DFT results

Crystal; Case; Method; Remark; Result
β-Si3N4(0001) surface with 6.0 NH2 groups and 6.0 NH groups per nm²; "etch step (*N)2SnF2 + HCl(g) → (*N)SnClF2 + *NH (HCl breaking the Sn-N back bond; once the site has reacted with 1 HF; Sn in place of the reacting Si atom; the site also has a dative bond to *NH2), 1.50 nm² slab model"; r²SCAN+rVV10; charges from the smooth valence density; net Bader charge on the atoms originating from the gas, with the products adsorbed -0.10 e
α-cristobalite SiO2(101) at a single-silanol coverage of 4.9 groups/nm²; "etch step (*O)2Si(OH)2 + H2O(g) → (*O)Si(OH)3 + *OH (H2O breaking the Si-O back bond, with a neighbouring group of the surface as the proton's relay; once the site has reacted with 1 H2O), 1.63 nm² slab model"; r²SCAN+rVV10; charges from the smooth valence density; q_Bader(TS) summed over the atoms from the gas -0.06 e